First-principles data

1. cubic WSr3O6 in Fm-3m, #225: r²SCAN theoretical band gap 3.3 eV
2. Th8Mo4O15(O2)(PO4)8 in P1: r²SCAN+U density 4.15 g/cm³, energy above competing phases 42 meV/atom
3. tetragonal Fe2Ca3O5Br2 in I4mm, #107: r²SCAN+rVV10 magnetic moment 0.0 μB/atom
4. rhombohedral TaScPb2O6 in R3, #146: HSE06 theoretical band gap 4.1 eV
5. hexagonal PdRu2V in P6_3/mmc, #194: r²SCAN density 10.69 g/cm³, cohesive energy 5.34 eV/atom, states at Fermi level 1.18 per eV per atom
6. tetragonal AuMn4 in I4/mmm, #139: r²SCAN formation energy -0.2 eV/atom
7. Ti2V4H13 in Amm2, species: H2, start: crystal: r²SCAN mass that the first step gives off as H2 0.32 %
8. orthorhombic AuRbTeO6 in Imma, #74: r²SCAN shear modulus 73 GPa, Young's modulus 180 GPa
9. orthorhombic Rh3Os2Y2B4 in Fmmm, #69: r²SCAN formation energy -0.6 eV/atom
10. rhombohedral TiFe2MnO6 in R3, #146: r²SCAN+U formation energy -2.2 eV/atom
11. orthorhombic RhLaGe2 in Cmcm, #63: r²SCAN volume 21 Å³/atom
12. NaSrP in P-62m: HSEsol theoretical band gap 2.0 eV